Calculated properties

N_S substitution with a neighbouring V_S on the far side of free-standing 1L 2H-MoS₂ | rev-vdW-DF2 (remark: not checked against measurements) | binding energy of the complex for neutral defects (isolated defects minus complex) 0.72 eV
Cr on W's site beside O on Se's site in free-standing monolayer 2H-WSe2 | r2SCAN+rVV10 (remark: not checked against measurements) | binding energy of the complex for neutral defects (isolated defects minus complex) -0.08 eV
LaSi2 (space group I41/amd), La on Si's site paired with one Si vacancy | PBEsol (remark: not checked against measurements) | binding energy of the complex for Si vacancy and La on Si's site (isolated defects minus complex) 2.36 eV
Al on B's site beside a vacancy of N in free-standing monolayer h-BN | r2SCAN+rVV10 (remark: not checked against measurements) | binding energy of the complex for neutral defects (isolated defects minus complex) 3.06 eV
lithium aluminide (space group Fd3̄m, no. 227), Li_Al–V_Al defect complex | RPBE (remark: not checked against measurements; its lowest form is Li vacancy plus 2 × Li on Al's site) | binding energy of the complex for Li vacancy and 2 × Li on Al's site (isolated defects minus complex) -0.31 eV
Cr substituting for W adjacent to V_S in free-standing monolayer 2H-WS₂ | HSE06 (remark: not checked against measurements) | binding energy of the complex for neutral defects (isolated defects minus complex) 0.40 eV
osmium monosilicide (space group Pm3̄m, no. 221), paired Os and Si vacancies | RPBE (remark: not checked against measurements) | binding energy of the complex for Si vacancy and Os vacancy (isolated defects minus complex) -0.10 eV
N_Te substitution with a neighbouring V_Te on the far side of free-standing 1L 2H-MoTe₂ | HSE06 (remark: not checked against measurements) | binding energy of the complex for neutral defects (isolated defects minus complex) 1.48 eV